DFT results

When an O atom (bonded to 2 In and 1 Ga at 1.83 to 2.11 Å) in amorphous InGaO_x (In/Ga = 2/1) (quenched structure 2, no defects) is calculated with HSE06 on r²SCAN geometries (remark: such values missed their lab check; a learned potential made the glass), the ¹⁷O NMR quadrupolar coupling parameter C_Q is 4.73 MHz.
When the 180° DW on (10-10) in wurtzite-type GaN (IDB* boundary on {10-10}, +3% equibiaxial strain ⊥ c) is calculated with HSE06 on r²SCAN+rVV10 geometries (remark: not checked against measurements), the DW energy is 260.7 mJ/m² and the DW migration barrier (whole wall, one step) is 445.0 mJ/m².
We ran HSE06-D3(BJ)//r²SCAN+rVV10 on the reaction Ga* + TaCl5(g) → [1 Ta in Ga's place, with 2 Cl adsorbed]* + GaCl3(g) at a top Ga atom (originally bonded to 3 O) on clean (010)-oriented β-Ga₂O₃ slab (1.37 nm² supercell) (remark: not checked against measurements; the surface is metastable, as it has a lower form) and found that its conversion reaction energy is -4.69 eV.
When Ag on Ta's site in Ta2N (space group P-31m) (rich limits set by the pure elements or spontaneous vacancies, ignoring other compounds) is calculated with PBEsol on r²SCAN geometries (remark: not checked against measurements), the dissolution energy of Ag from bulk Ag (Ta-rich) is 3.35 eV and the dissolution energy of Ag from bulk Ag (N-rich) is 1.76 eV.
When adsorbed Si(CH₃)(CHCH₂) on Cu(111) is calculated with rev-vdW-DF2, the shortest interfacial C–Cu bond, adsorbate C to surface Cu is 2.26 Å, the shortest interfacial Si–Cu bond, adsorbate Si to surface Cu is 2.29 Å, the C-C bond length of the adsorbed species is 1.38 Å and the longest intra-adsorbate C-Si bond length is 1.90 Å.
We ran harmonic transition-state theory on optB88-vdW//rev-vdW-DF2 on SiH₃Cl* → SiH₂Cl* + H* on O-precovered, Si-terminated tetragonal MoSi₂(112) (12.1 O/nm²) (supercell area of 1.24 nm²) (remark: the same calculation in rev-vdW-DF2 missed its lab check on clean surfaces' barriers; the layer has a lower arrangement that the search missed; the surface itself rearranges; may include a further rebuilding of the surface) and found that its decadic logarithm of the reactive sticking coefficient at 300 °C in the absence of blocking by the layer is -9.6.
We ran hybrid DFT (HSE06) on potassium in an interstitial position in γ-InSe (space group R3m) (remark: this charge state isn't settled) and found that its nearest-neighbor K-Se distance (charge state +1) is 2.95 Å.
When an O atom (bonded to 4 In at 2.09 to 2.54 Å) in a-InGaZnO (In:Ga:Zn = 3:1:2) (quenched structure 7, no defects) is calculated with HSE06 on r²SCAN geometries (remark: such values missed their lab check; a learned potential made the glass; the sign means little, as η is near 1), the ¹⁷O NMR quadrupolar coupling parameter C_Q is -3.06 MHz.
We ran hybrid DFT (HSE06) on NbRh (space group P2/m) (remark: not checked against measurements; the lattice has imaginary phonons at 295 K in one or more functionals; this method has a lower state, which isn't used) and found that its ballistic-limit conductance per cross-sectional area, current crossing the (001) plane is 0.726 ×10¹⁵ S/m², its ballistic-limit conductance per cross-sectional area, current crossing the (100) plane is 0.969 ×10¹⁵ S/m², its ballistic-limit conductance per cross-sectional area, current crossing the (010) plane is 1.00 ×10¹⁵ S/m², its ballistic-limit conductance per cross-sectional area, current crossing the (110) plane is 1.05 ×10¹⁵ S/m², its ballistic-limit conductance per cross-sectional area, current crossing the (101) plane is 0.860 ×10¹⁵ S/m² and its ballistic-limit conductance per cross-sectional area, current crossing the (011) plane is 0.986 ×10¹⁵ S/m².
When an O atom (bonded to 1 In and 3 Zn; 2.37 Å from the defect) at an O vacancy holding one H (charge -1; as H on metal; the missing O was bonded to 1 In, 1 Ga and 2 Zn; nearest metals Zn at 1.9 Å, Ga at 1.9 Å, In at 2.3 Å, Zn at 2.4 Å and Ga at 3.5 Å) in amorphous InGaZnO₄ with a low mass density of 5.53 g cm⁻³ is calculated with DFT (r2SCAN) (remark: such values missed their lab check; a learned potential made the glass; it may ionize in a larger cell; metals trap two of the electrons, and in HSE06 such forms are almost never as stable as charge +1; the sign means little, as η is near 1), the ¹⁷O NMR quadrupolar coupling parameter C_Q is 0.71 MHz and the quadrupolar asymmetry parameter ηQ is 0.90.
We ran harmonic transition-state theory on RPBE//rev-vdW-DF2 on the elementary step MoOI₂* → MoOI* + I* on O-covered Mo(110) with 10.7 preadsorbed O atoms per nm² (supercell area of 1.12 nm²) (remark: the layer rearranges into a higher form than its reference, and a lower one may exist; an adsorbed state may be short-lived; the layer has a lower arrangement that the search missed; the barrier may be too high, as the path starts above the reactants' lowest state; no saddle, and the path may rise further) and found that its base-10 logarithm of the forward reaction rate constant in s⁻¹ at 200 °C is -9.7, its base-10 logarithm of the forward reaction rate constant in s⁻¹ at 300 °C is -5.9 and its base-10 logarithm of the forward reaction rate constant in s⁻¹ at 400 °C is -3.2.
When HfO₂ in the monoclinic P21/c phase with cation-site fractions of 6.25% La and 6.25% Al and a compensating O-site vacancy fraction of 3.12% (relaxed lattice parameters and positions (zero stress), one Hf₂₈La₂Al₂O₆₂ SQS, no configurational averaging) is calculated with r²SCAN+rVV10, the mass density ρ is 9.527 g/cm³ and the effective frequency of the polar phonons is 298 cm^-1.